Simulation summary

The (0001) surface of Ti2VNi12Al (P-6m2) was studied in DFT (r2SCAN), where its energy of hydrogen adsorption with the regularized-restored SCAN (r²SCAN) functional equals -1.05 eV. Within r2SCAN+U, double perovskite La<sub>2</sub>MnTiO<sub>6</sub> is found to have a volumetric mass density of 6.19 g/cm3 and a formation energy with respect to competing phases of -24 meV/atom. Within DFT (r2SCAN), RbCuO (I4/mmm, tetragonal) is found to have a calculated band gap of 1.5 eV. the Ca<sub>2</sub>LaSnN(101) surface (P4/mmm, tetragonal) was studied in DFT (r2SCAN), where its work function φ equals 1.9 eV. Within r2SCANh, LuAg<sub>8</sub>Zn<sub>16</sub>Ga<sub>7</sub>S<sub>32</sub> (I-42m, tetragonal) is found to have a magnetization M of 0.0 μ_B/atom. Co<sub>2</sub>P<sub>2</sub>O<sub>7</sub> (P2<sub>1</sub>/c, monoclinic) was studied in r2SCAN+U+rVV10, where its volumetric mass density equals 4.14 g/cm3 and its formation energy with respect to competing phases equals -24 meV/atom. hexagonal perovskite Ba<sub>3</sub>MgSb<sub>2</sub>O<sub>9</sub> was studied in DFT (r2SCAN), where its shear modulus μ equals 58 GPa and its elastic modulus (E) equals 147 GPa. CeCuAsN (P4/nmm) was studied in DFT (r2SCAN), where its bulk modulus B<sub>0</sub> equals 85 GPa. Within DFT (r2SCAN), KPt<sub>3</sub>Si (P4mm, tetragonal) is found to have a bulk modulus B<sub>0</sub> of 129 GPa. Pd<sub>2</sub>Au<sub>3</sub> (Cmcm, orthorhombic) was studied in DFT (r2SCAN), where its shear modulus μ equals 40 GPa and its elastic modulus (E) equals 110 GPa. Within r2SCAN+rVV10, CaLaMgTaO<sub>6</sub> (Pc, monoclinic) is found to have a volumetric mass density of 6.54 g/cm3, a formation energy with respect to competing phases of -25 meV/atom and an atomisation energy per atom of 6.81 eV/atom. The (100) surface of CsGdHgTe3 (Cmcm) (against: InP) was studied in HSE06, as a correction to r2SCAN+rVV10 (remark: a learned potential puts a cut that couldn't be used 0.06 J/m² lower), where its IP_HSE06 equals 3.92 eV and its HSE06 electron affinity equals 2.18 eV. Within DFT (r2SCAN), the (010) face of Y<sub>2</sub>O<sub>2</sub>(O<sub>2</sub>) (C2/m, monoclinic) is found to have a semilocal ionisation potential IP = E<sub>vac</sub> − E<sub>V</sub> of 4.81 eV and a χ (semilocal DFT) of 0.44 eV. Within r2SCAN+D4, YSe3 (Cmcm) is found to have an energy barrier for interlayer sliding of 2.66 meV/Å² and an interlayer sliding barrier (at the harder gap if there are two) of 2.66 meV/Å². Within RPBE, the Cu<sub>2</sub>CdGeTe<sub>3</sub>Se(010) surface (Cm, monoclinic) is found to have an energy of hydrogen adsorption with the revised Perdew–Burke–Ernzerhof (RPBE) functional of 0.54 eV. Within hybrid DFT (HSE06), Ba3BP3O12 (Ibca) is found to have a calculated E<sub>g</sub>^dir of 6.89 eV. K2Pb3(CO3)3F2 (P63/mmc) was studied in r2SCAN+rVV10, where its volumetric mass density equals 5.51 g/cm3, its formation energy with respect to competing phases equals 2 meV/atom and its atomisation energy per atom equals 5.11 eV/atom. ZrGa<sub>26</sub>As<sub>27</sub> (F-43m, cubic) was studied in DFT (r2SCAN), where its volumetric mass density equals 5.24 g/cm3, its formation energy with respect to competing phases equals 49 meV/atom, its atomisation energy per atom equals 3.34 eV/atom and its DOS at E<sub>F</sub> equals 0.04 per eV per atom. MgCd<sub>4</sub>S<sub>5</sub> (I-4m2, tetragonal) was studied in r2SCAN+rVV10, where its V/N equals 24 Å³/atom. the CaTiO<sub>3</sub>(01-12) surface (R-3, rhombohedral) was studied in DFT (r2SCAN), where its ionization potential equals 5.7 eV. K2LiGaAs2 (Ibam) was studied in r2SCAN+rVV10, where its magnetization M equals 0.0 μ_B/atom. The (112) surface of Mg4Mo2O9 (C2/c) was studied in r2SCAN+U, where its H adsorption energy at an anion site equals -0.46 eV. Within DFT (LDA), Ba<sub>6</sub>Cd<sub>2</sub>In (Fmmm, orthorhombic) is found to have an average surface energy of the equilibrium crystal shape of 0.42 J m-2, a percentage area of the main crystallographic form in the equilibrium habit of 36 %, a Wulff shape flatness of 1.546, an elongation of the equilibrium crystal habit of 1.03, a sphericity of the equilibrium crystal shape of 0.88 and a nanoparticle formation energy (size 5 nm) of -0.133 eV/atom. Within DFT (r2SCAN), BaEuO<sub>2</sub> (R-3m, rhombohedral) (remark: the magnetic order is undecided) is found to have a magnetization M of 0.0 μ_B/atom. HoTcAl (Imma, orthorhombic) was studied in DFT (PBEsol), where its shear modulus μ equals 59 GPa and its elastic modulus (E) equals 154 GPa. Within DFT (r2SCAN), AgHf<sub>2</sub>N (#63) is found to have a shear modulus μ of 77 GPa and an elastic modulus (E) of 198 GPa. Within hybrid DFT (HSE06), KLi<sub>6</sub>TaO<sub>6</sub> (R-3m, rhombohedral) is found to have a calculated band gap of 6.2 eV. Within DFT (r2SCAN), the (331) surface of Ru2VGa (Fm-3m) is found to have a work function φ of 4.4 eV. Within r2SCAN+rVV10, SrSi<sub>2</sub>B<sub>2</sub>O<sub>8</sub> (P-1, triclinic) is found to have an E<sub>form</sub> of -2.9 eV/atom. Within DFT (r2SCAN), Mg<sub>5</sub>CdS<sub>6</sub> (P31m, trigonal) is found to have a V/N of 23 Å³/atom. Within DFT (r2SCAN), ZnNiPt<sub>2</sub>O<sub>6</sub> (R3, rhombohedral) (remark: the magnetic order is undecided) is found to have a maximum atomic magnetic moment μ<sub>max</sub> of 1.59 μB, a μ_0M_s of 0.22 T and an energy by which FM order is favored over the best competing order of 0.0 meV per magnetic atom. Within DFT (r2SCAN), RhCu4 (I4/m) is found to have a volumetric mass density of 9.88 g/cm3, a formation energy with respect to competing phases of 23 meV/atom, an atomisation energy per atom of 4.18 eV/atom and a DOS at E<sub>F</sub> of 0.37 per eV per atom.